* Mn-Cu compound Mn2Cu [P-1]: DFT-r2SCAN Mn 3d PDOS per atom integrated over occupied states 5.6, centre of gravity of the occupied Mn 3d states with respect to the Fermi energy -3.26 eV, Cu 3d PDOS per atom integrated over occupied states 9.7, centre of gravity of the occupied Cu 3d states with respect to the Fermi energy -3.29 eV
* NaRb5O2Se [P4/mmm]: r2SCAN+rVV10 energy offset between the first and second valence bands 0.00 eV
* U-Pb compound UPb3 [Pm-3m]: DFT-r2SCAN density of states at the Fermi level 0.62 per eV per atom
* Sc4CoIr2 [R-3m]: DFT-r2SCAN average Bader volume of Sc 11.3 Å3, average Bader volume of Co 17.3 Å3, average Bader volume of Ir 33.0 Å3